Computed values

## Ag3MgF6 in P21/c, (010) surface, ending in half a plane of F over half a plane of F, Ag, F, AgMg, F, Ag, 2 F, 2 F and Ag
DFT (r2SCAN) results
surface energy γ: 0.54 J m⁻²

## PtP2S6 in C2, (001) surface, ending in 3 S over P
r²SCAN+rVV10 results
surface energy γ: 0.15 J m⁻²

## (110) lanthanum metaphosphate surface in C2221, #20, outermost layer LaO, subsurface 2 O
DFT (r2SCAN) results
surface energy γ: 0.57 J m⁻²

## (001) Ag4P2S7 surface in C2/c, #15, outermost layer Ag, subsurface S
DFT (r2SCAN) results
surface energy γ: 0.14 J m⁻²

## (101) WYC2 surface in Pnma, #62, outermost layer Y, subsurface C and Y
DFT (r2SCAN) results
surface energy γ: 1.90 J m⁻²

## (10-1) calcium metatantalate surface in C2/m, #12, outermost layer O, subsurface O and TaO
DFT (r2SCAN) results
surface energy γ: 0.69 J m⁻²

## Sm3OsO7 in Cmcm, (101) surface, ending in half a plane of O over O and O
DFT (r2SCAN) results
surface energy γ: 1.18 J m⁻²

## (010) sodium yttrium bromide surface in P21/c, #14, outermost layer half a layer of Br, subsurface half a layer of Br, Na, Br, NaY, Br, Na, 2 Br, 2 Br and Na
r²SCAN+rVV10 results
surface energy γ: 0.27 J m⁻²

## VWO4 in I41md, (100) surface, ending in O over VWO2
r²SCAN+U results
surface energy γ: 0.94 J m⁻²

## (001) rutile niobium dioxide surface, outermost layer NbO2, subsurface NbO2
DFT (r2SCAN) results
surface energy γ: 1.40 J m⁻²

## (01-12) scandium sulfate surface in R-3c, #167, outermost layer O, subsurface SO2
DFT (r2SCAN) results
surface energy γ: 0.49 J m⁻²

## (021) Bi2Sr3O surface in Cmcm, #63, outermost layer O, subsurface Sr
r²SCAN+rVV10 results
surface energy γ: 0.73 J m⁻²

## (001) SnAu surface in Pnma, #62, outermost layer SnAu, subsurface SnAu
DFT (r2SCAN) results
surface energy γ: 0.58 J m⁻²

## Gd2S3-type Y2O3 in Pnma, (102) surface, ending in Y over O, O, Y and 2 O
DFT (r2SCAN) results
surface energy γ: 1.28 J m⁻²
observed: Y2O3 (cubic, Ia-3): mean surface energy = 1.66 J/m² (surface enthalpy)

## (001) β-Mo2BaTeO9 surface, outermost layer Ba, subsurface O
DFT (r2SCAN) results
surface energy γ: 0.49 J m⁻²

## (10-2) MoTbO4F surface in P21/c, #14, outermost layer O, subsurface F and 2 O
DFT (r2SCAN) results
surface energy γ: 0.47 J m⁻²

## AgZn2AlTe4 in I-42m, (101) surface, ending in half a plane of Ag over Te
r²SCAN+rVV10 results
surface energy γ: 0.50 J m⁻²

## InVO4 in Cmcm, (010) surface, ending in half a plane of In over 2 O
DFT (r2SCAN) results
surface energy γ: 0.87 J m⁻²

## (10-14) SrZrB2O6 surface in R-3, #148, outermost layer O, subsurface O and SrZrB2O2
DFT (r2SCAN) results
surface energy γ: 0.86 J m⁻²

## ScPtBi in F-43m, (110) surface, ending in ScPtBi over ScPtBi
DFT (r2SCAN) results
surface energy γ: 1.13 J m⁻²

## La3NbO7 in Cmcm, (101) surface, ending in half a plane of O over O and O
DFT (r2SCAN) results
surface energy γ: 0.83 J m⁻²

## (001) Cr3NaO8 surface in C2/m, #12, outermost layer half a layer of Na, subsurface O
r²SCAN+U results
surface energy γ: 0.34 J m⁻²

## (001) KC6O3NH2Cl2 surface in P-1, #2, outermost layer Cl, subsurface H
r²SCAN+rVV10 results
surface energy γ: 0.10 J m⁻²

## (10-1) Sb3AsSe6 surface in P21/m, #11, outermost layer Se, subsurface Sb
r²SCAN+rVV10 results
surface energy γ: 0.26 J m⁻²